First-principles data

Compound; Space group; System; Theory; Result
ScAlAs2; P3m1; -; GGA-PBEsol; "lowest optical phonon at the zone centre (negative if imaginary) 45.61 cm⁻¹; mean lattice thermal conductivity at 300 K 5.101 W/(m K); lattice thermal conductivity across the c axis at 300 K 5.964 W/(m K); lattice thermal conductivity along the c axis at 300 K 3.375 W/(m K); mean lattice thermal conductivity at 300 K with a single isotope of each element 5.101 W/(m K); mean electronic relative permittivity 9.909"
TaWC; P3m1, no. 156; on the lattice of TaNbC; PET-OMAD-S (machine-learned potential); lowest optical phonon at the zone centre (negative if imaginary) 103.1 cm⁻¹